First-principles data

| Crystal | Space group | Case | Method | Remark | Result |
|---|---|---|---|---|---|
| Cu₂GeHgS₂Te₂ | Fmm2, #42 | p-type carriers | HSE06 with spin–orbit coupling | - | highest power factor over relaxation time (300 K) 15 ×10¹⁰ W/(m K² s); highest power factor over relaxation time (600 K) 39 ×10¹⁰ W/(m K² s); highest power factor over relaxation time (900 K) 59 ×10¹⁰ W/(m K² s) |
| AsGa₄Sb₃ | P4̄3m, #215 | As_Ga center | DD-RSH-CAM | further charges may be stable | transition level above valence band (+2/+1) 0.06 eV; transition level below conduction band (+2/+1) 0.40 eV; transition level above valence band (+1/0) 0.36 eV; transition level below conduction band (+1/0) 0.11 eV |
| AgBaSScSe₂ | Cmcm, #63 | - | r2SCAN with spin–orbit coupling | - | undoped Seebeck coefficient (a, 600 K) -46 μV/K |
| α-quartz silicon(IV) oxide | P3₂21, #154 | Al_Si-C_O | r2SCAN | Al_Si–C_O(0) is lower with its parts further apart; Al_Si–C_O(-1) is lower with its parts further apart | transition level above valence band (0/-1) 2.62 eV |
| Ni₂O₇Sc₂ | Fd3̄m, #227 | v_Ni center, μi fixed by the host's decomposition phases | r2SCAN with HSE06 band edges | - | formation energy with Fermi level at valence band top (charge +4) 1.93 eV; formation energy with Fermi level at valence band top (charge +3) 2.75 eV |
| X1-yttrium monosilicate | - | Fe_Y center, 4e site (0.03, 0.13, 0.23) | r2SCAN with HSE06 band edges | - | transition level above valence band (+3/+2) 0.15 eV; transition level above valence band (+2/+1) 0.99 eV |
| AsCrNi | P6̄2m, #189 | - | r2SCAN with spin–orbit coupling | - | orbital moments (spins along c, Cr) -0.005 μB; orbital moments (spins along a, Cr) -0.010 μB; orbital moments (spins along a, Ni) 0.012 μB |
| Ir₂Ni₅Zn | Fmm2, #42 | - | r2SCAN | - | field gradient Vzz (Ir) -4.22 ×10²¹ V/m²; field gradient's asymmetry (Ir) 0.32; quadrupole coupling size (Ir) 83.3 MHz; highest NQR line (Ir) 42.3 MHz |
| wolframite-type InVO4 | P2/c | interstitial V, in the growth that favours it most | r2SCAN with HSE06 band edges | further charges may be stable | formation energy with Fermi level at valence band top (charge +5) -9.63 eV |
| Mg₂MnPd₄Sb | R3̄m, #166 | - | r2SCAN with spin–orbit coupling | - | orbital moments (spins along c, Mn) 0.011 μB; orbital moments (spins along a, Mn) 0.013 μB |
| AlBa₂InTe₅ | Cmc2₁, #36 | - | r2SCAN+rVV10 | - | rms displacement along one axis at 0 K (Ba) 0.043 Å; rms displacement along one axis at 0 K (In) 0.045 Å; rms displacement along one axis at 0 K (Al) 0.055 Å; rms displacement along one axis at 0 K (Te) 0.043 Å |
| Ba3ScTi2O9 | P-3m1 | - | r2SCAN | - | spin wave stiffness 653 meV Å²; exchange stiffness 1.3 pJ/m |
| Ni₆₈Si₂₄Zr₈ amorphous alloy | - | - | r2SCAN | a learned potential made the glass; the density missed its lab check | mean coordination by solid-angle shells 12.037; mean bond length by solid-angle shells 2.539 Å |
| GaMn₃Ti₂ | P6₃/mmc, #194 | - | r2SCAN with spin–orbit coupling | - | magnetic anisotropy constant 0.14 MJ/m³; magnetic anisotropy energy 0.026 meV per magnetic atom |
| LaTa7O19 | P-6c2 | at 300 K | r2SCAN | - | frequency below which heat is carried (90%) 232 cm-1 |
| FeInPt₆ | P4/mmm, #123 | - | r2SCAN with spin–orbit coupling | - | orbital moments (spins along a, Fe) 0.049 μB; orbital moments (spins along b, Fe) 0.064 μB |